DFT results

amorphous InGaZnO4 of low density (5.53 g/cm³), O atom (bonded to 1 In and 2 Ga; 3.63 Å from the defect) at an O vacancy holding two H (charge +2; as one H on metal and a hydroxyl; the missing O was bonded to 2 In and 2 Zn; nearest metals In at 1.9 Å, In at 2.1 Å, Zn at 2.4 Å, Zn at 3.1 Å and Ga at 3.6 Å) by LAK on r2SCAN geometries (remark: such values missed their lab check; a learned potential made the glass) -> ¹⁷O quadrupolar coupling constant C_Q 5.23 MHz
non-crystalline In–Ga–Zn oxide with [In]:[Ga]:[Zn] = 4:1:1, O atom (bonded to 3 In and 1 Ga; 3.65 Å from the defect) at an O vacancy holding one H (charge -1; as H on metal; the missing O was bonded to 4 In; nearest metals Ga at 1.7 Å, In at 1.7 Å, In at 1.8 Å, In at 3.2 Å and Zn at 3.6 Å) by HSE06 on r2SCAN geometries (remark: such values missed their lab check; a learned potential made the glass; it may ionize in a larger cell; metals trap two of the electrons, and in HSE06 such forms are almost never as stable as charge +1) -> ¹⁷O quadrupolar coupling constant C_Q 2.63 MHz